DFT results

SrYPt4 intermetallic (F-43m); r²SCAN; per-atom electron population of the occupied Y(4d) states: 2.0; centroid of the occupied Y 4d PDOS (E_F = 0): -3.00 eV; per-atom electron population of the occupied Pt(5d) states: 9.1; centroid of the occupied Pt 5d PDOS (E_F = 0): -3.38 eV